{"compound": "amorphous SiO2 with 4.1 OH/nm²", "system": "HfI4 adsorbed on a full inhibitor layer of bis(dimethylamino)dimethylsilane (bound by SiMe2(NMe2)2 + H* → SiC4H12N* + C2H7N; 2.1 per nm²), 1.45 nm² surface unit cell", "method": "optB88-vdW//r2SCAN+rVV10", "remark": "not checked against measurements; one patch of a glass that a learned potential made; the slab has a lower form", "E_ads of the molecule (negative = bound) [eV]": -0.58}